Computed values

Crystal	Space group	System	Theory	Remark	Isotropic ¹³C hyperfine coupling constant [MHz]	Anisotropic ¹³C HFC A_aniso (A∥ = A_iso + 2A_aniso) [MHz]	Site spin magnetisation (Voronoi-cell integration) [electrons]	s-projected spin magnetization within the atom's PAW sphere [electrons]	p-orbital spin population in the atom's PAW sphere [electrons]
4H-SiC	P63mc	S on C's site next to Ti on Si's site, 4H polytype, charge 0, spin 1, on the quasi-cubic site of C and the quasi-cubic site of Si, about C3v symmetry, nucleus: C with 3 Si at 1.81 to 1.83 Å and 1 Ti at 2.06 Å, 2.06 Å from the atom with the most spin, mean of 3 alike	hybrid DFT (HSE06)	-	-6.75	1.32	0.037	-0.002	-0.001
cubic diamond (C)	-	S(C), charge -1, spin 1/2, about C2v symmetry, nucleus: C with 4 C at 1.53 to 1.56 Å, 3.07 Å from the atom with the most spin, mean of 4 alike	hybrid DFT (HSE06)	probably depends on the cell's size	26.0	0.73	0.008	0.003	0.003